Calculated properties

1. LiRu9 (P-3m1, #164): r2SCAN mass density 11.06 g/cc, E_hull (compound itself excluded from the hull) 21 meV per atom, cohesive energy (E_coh) 5.80 eV/atom, density of states at the Fermi energy 0.75 per eV per atom
2. UNi4As2 (P4_2/mnm, #136), no spin: r2SCAN E_f -0.41 eV/atom
3. monoclinic TlGaS2 (C2/c): r2SCAN modulus of rigidity (G) 12 GPa, modulus of elasticity 32 GPa
4. Ag7MnTiV7O8F32 (P1, #1): HSEsol volume per atom 13.1 A^3/atom